First-principles data

Q: What does MACE-MPA-0 (machine-learned potential) give for monoclinic LiV<sub>2</sub>O<sub>4</sub> (P2/m)?
A: The energy relative to the P21/m phase is 7.92 meV/atom.

Task: estimate the PBEsol result for cubic BiSb (F-43m) (remark: doubtful: it includes the strain energy of another functional's geometry).
Answer: energy relative to the P21/m phase 298.1 meV/atom

Q: What does EAM (force field) give for MoAg (R-3m) (remark: doubtful)?
A: The energy relative to the P21/m phase is -2.97 meV/atom.

Q: What does MEAM (force field) give for B2 CoFe (Pm-3m)?
A: The energy relative to the P21/m phase is 5.47 meV/atom.